Computed values

Within DD-PBE0 on HSE06 geometries, the (Sn_Hf–W_Hf) defect complex in baddeleyite-type HfO2 (charge -2, spin 1, about C1 symmetry, nucleus: O with 3 Hf at 2.15 to 2.21 Å and 1 W at 2.16 Å, 2.16 Å from the atom with the most spin) is found to have a ¹⁷O hyperfine coupling (Axx + Ayy + Azz)/3 of -0.94 MHz, an axial component of the ¹⁷O hyperfine tensor, (A∥ − A_iso)/2 of -2.01 MHz, a ¹⁷O CQ of -1.58 MHz and a net unpaired spin inside the atomic Voronoi polyhedron of 0.062 electrons.
Within r²SCAN on HSE06 geometries, Mn_Al in corundum (Al2O3) (charge 0, spin 2, about C1 symmetry, nucleus: O with 3 Al at 1.87 to 2.00 Å and 1 Mn at 1.88 Å, 1.88 Å from the atom with the most spin) (remark: in a test radical the isotropic part was over 25% off the all-electron value) is found to have a ¹⁷O hyperfine coupling (Axx + Ayy + Azz)/3 of 0.14 MHz and an axial component of the ¹⁷O hyperfine tensor, (A∥ − A_iso)/2 of 2.28 MHz.
Within DD-PBE0 on HSE06 geometries, Os_Zr in m-ZrO2 (charge 0, spin 1, about C1 symmetry, nucleus: O with 1 Os at 2.04 Å and 2 Zr at 2.11 to 2.18 Å, 2.04 Å from the atom with the most spin) is found to have a ¹⁷O hyperfine coupling (Axx + Ayy + Azz)/3 of -0.99 MHz, an axial component of the ¹⁷O hyperfine tensor, (A∥ − A_iso)/2 of -4.79 MHz, a ¹⁷O CQ of -4.66 MHz and a net unpaired spin inside the atomic Voronoi polyhedron of 0.060 electrons.